DFT results

Compound	System	Method	Remark	log10 of the reactive sticking coefficient at 300 °C, neglecting site blocking by the layer
reaction AlH3(N(CH3)3)* → AlH3* + N(CH3)3* on Rh(111) precovered with 2.5 Me-amd per nm²	1.57 nm² cell, Me-amd: N,N'-dimethylacetamidinate	harmonic transition-state theory on optB88-vdW//rev-vdW-DF2	the same calculation in rev-vdW-DF2 missed its lab check on clean surfaces' barriers; no saddle, and the path may rise further; may be too fast, as any rise to the separated fragments isn't counted	0.0